Computed values

S-site-doped 2H-MoS2 (P63/mmc) with an atomic ratio As/(S + As) of 2.08% (7.7×10²⁰ cm⁻³) (non-SOC calculation, bulk layered phase, ordered array of charge-neutral dopants, undoped lattice constants from r2SCAN+rVV10) was studied in TASK on r2SCAN+rVV10 geometries (remark: not checked against measurements), where its energy of the conduction valley at K relative to the valley between Γ and K (undoped host) equals -0.072 eV and its change on doping in the energy of the conduction valley at K relative to the valley between Γ and K equals 0.030 eV.